First-principles data

LaGdC4 (space group Cmmm)
functional: r²SCAN
volume: 15.9 Å³/atom